Computed values

reaction MoCp(CO)2(NO)* → MoCp(CO)(NO)* + CO* on Mo(110) precovered with 4.6 NH per nm², 1.75 nm² of surface per periodic cell by harmonic transition-state theory on RPBE//rev-vdW-DF2 (remark: may be too fast, as any rise to the separated fragments isn't counted) -> log₁₀ of the reaction probability per gas-surface collision at 300 °C, without blocking by the layer 0.0